Simulation summary

Zn2SnSe4 (zinc tin selenide) in I-4 by DFT (r2SCAN) => calculated direct gap E_g^dir 1.24 eV